At the DFT-HSE06 level, substitutional silicon on the aluminum site in alpha-aluminium oxide (space group R-3c, #167) (spin-1/2 center with charge 0 and roughly C3 symmetry) (remark: this charge is never the stable one) shows a total spin population on the Al atoms of 0.03 electrons, a total spin population on the O atoms of 0.46 electrons and a total spin population on the Si atoms of 0.51 electrons.